Simulation summary

- Sn2Bi4TeSe in R3m: r2SCAN+rVV10 mass per unit volume 8.13 g cm⁻³, crystal binding energy relative to isolated atoms 2.94 eV/atom, DOS(EF) 0.029 per eV per atom
- ZrAsTe in Immm: r2SCAN+rVV10 mass per unit volume 7.13 g cm⁻³, energy above the convex hull of competing phases -9 meV per atom, crystal binding energy relative to isolated atoms 4.86 eV/atom, DOS(EF) 0.09 per eV per atom
- RhThC₂ in Amm2: r2SCAN meta-GGA mass per unit volume 10.25 g cm⁻³, energy above the convex hull of competing phases 120 meV per atom, crystal binding energy relative to isolated atoms 7.03 eV/atom, DOS(EF) 0.44 per eV per atom
- AuScSi in P6̄m2: r2SCAN meta-GGA mass per unit volume 8.46 g cm⁻³, energy above the convex hull of competing phases -58 meV per atom, crystal binding energy relative to isolated atoms 4.84 eV/atom, DOS(EF) 0.12 per eV per atom